First-principles data

YRuSn3 in I4mm | LAK | DOS near E_F (about ±0.4 eV): 0.380 states/eV per atom
CoCu4 in R-3m, (0001) face, thickness t = 10.3 Å | MEAM (force field) | γ_surf: 1.18 J/m2